First-principles data

TiN(100) (clean surface), bis(ethylcyclopentadienyl)ruthenium adsorbed on a full inhibitor layer of p-toluidine (bound by toluidine → C7H8N* + ½ H2; 5.6 per nm²), less one molecule per cell,, in-plane cell area 1.78 nm²; rev-vdW-DF2//r2SCAN+rVV10 (remark: not checked against measurements); molecular adsorption energy (negative if bound): -0.65 eV
Mo(110), with half a layer of O in threefold hollows (2×1), MoF6 adsorbed, 1.12 nm² cell; optB88-vdW//r2SCAN+rVV10 (remark: not checked against measurements; includes a rearrangement of the surface); molecular adsorption energy (negative if bound): -1.73 eV
OH-terminated amorphous SiO2 (4.1 OH nm⁻²), (cyclopentadienyl)tris(dimethylamido)hafnium adsorbed on a full inhibitor layer of octylphosphonic acid (bound by OctPO3H2 + OH* → PC8H18O3* + H2O; 4.1 per nm²), in-plane cell area 1.45 nm²; ωB97M-V//r2SCAN+rVV10 (remark: not checked against measurements; one patch of a glass that a learned potential made; the slab has a lower form); molecular adsorption energy (negative if bound): -0.79 eV
bare ruthenium(0001), TaCl5 adsorbed on a full inhibitor layer of (dimethylamino)trimethylsilane (bound by SiMe3(NMe2) → SiC5H14N* + ½ H2; 1.9 per nm²), less one molecule per cell,, in-plane cell area 1.57 nm²; rev-vdW-DF2//r2SCAN+rVV10 (remark: not checked against measurements); molecular adsorption energy (negative if bound): -3.70 eV
bare copper(111), bis(2,4-dimethylpentadienyl)ruthenium adsorbed on a full inhibitor layer of butanethiol (bound by BuSH → C4H9S* + ½ H2; 6.1 per nm²), less one molecule per cell,, in-plane cell area 1.48 nm²; rev-vdW-DF2//r2SCAN+rVV10 (remark: not checked against measurements); molecular adsorption energy (negative if bound): -0.53 eV
bare W(110), tris(tert-butoxy)(hydroxy)silane adsorbed on a full inhibitor layer of (dimethylamino)trimethylsilane (bound by SiMe3(NMe2) → SiC5H14N* + ½ H2; 2.0 per nm²), 1.48 nm² cell; r2SCAN+rVV10 (remark: not checked against measurements); molecular adsorption energy (negative if bound): -0.85 eV
OH-terminated amorphous HfO2 (6.7 OH nm⁻²), tetrakis(dimethylamido)hafnium adsorbed on a full inhibitor layer of 1-hexyne (bound by BuCCH + OH* → C6H9* + H2O; 5.0 per nm²), less one molecule per cell,, in-plane cell area 1.19 nm²; rev-vdW-DF2//r2SCAN+rVV10 (remark: not checked against measurements; one patch of a glass that a learned potential made); molecular adsorption energy (negative if bound): -0.69 eV
Ru(EtCp)(NC4H4)-exposed amorphous Ta2O5 (4.7 OH·nm⁻²) carrying O-Ru(EtCp)* from reaction with O-H*, with pyrrole released, H2 adsorbed, in-plane cell area 1.27 nm²; optB88-vdW//r2SCAN+rVV10 (remark: not checked against measurements; one patch of a glass that a learned potential made; the slab has a lower form); molecular adsorption energy (negative if bound): -0.30 eV